DFT results

Calculations on a Co-on-Si substitution (Co(Si)) in 4H-carborundum (4H polytype, charge -1, spin 2, on the hexagonal site of Si, about Cs symmetry, nucleus: C with 4 Si at 1.88 to 1.89 Å, 4.75 Å from the atom with the most spin, mean of 3 alike) with r²SCAN on HSE06 geometries (remark: the ground state is unsure; in a test radical the isotropic part was over 25% off the all-electron value) yield an isotropic ¹³C hyperfine coupling a of 3.64 MHz and an axial ¹³C hyperfine coupling b (A∥ = a + 2b) of 0.67 MHz.